* amorphous InGaZnO4, In atom (bonded to 4 O and 1 H; to 5 O without the defect; 1.96 Å from the defect) at interstitial H (charge -1; as H on metal; nearest metals Zn at 1.6 Å, In at 2.0 Å, Zn at 2.5 Å, Zn at 2.5 Å and Ga at 3.0 Å): LAK on r²SCAN geometries (remark: such values missed their lab check, which had only other elements; a learned potential made the glass; usually not the lowest form at this charge) quadrupole coupling C_Q of ¹¹⁵In 259 MHz